Simulation summary

Compound  Space group  Case  Method  Remark  Isotropic ⁶⁹Ga hyperfine coupling a [MHz]  Axial ⁶⁹Ga hyperfine coupling b (A∥ = a + 2b) [MHz]
wurtzite GaN  P63mc  Ca on Ga's site next to In on Ga's site, charge +1, spin 1, about Cs symmetry, nucleus: Ga with 4 N at 1.91 to 1.99 Å, 1.99 Å from the atom with the most spin, mean of 2 alike  PBEsol on HSE06 geometries  the isotropic part lacks core polarization  -27.9  0.76